We ran r2SCAN+rVV10 on Mo2TeSe3 (P3m1) (at 300 K) and found that its median free path of the heat carriers is 110 nm, its median heat-carrier speed is 2.6 km s⁻¹ and its κ-weighted median phonon relaxation time is 33 ps.
We ran r2SCAN+U on Ca2FeReO6 (P2_1/c) and found that its calculated direct gap Eg^dir is 0.20 eV and its calculated band-gap energy (incl. SOC) is 0.16 eV. Measurements on Ca2FeReO6 (P21/c) find a band gap of 0.05 eV (monoclinic double perovskite, approximate, below 150 K, photoelectron spectroscopy).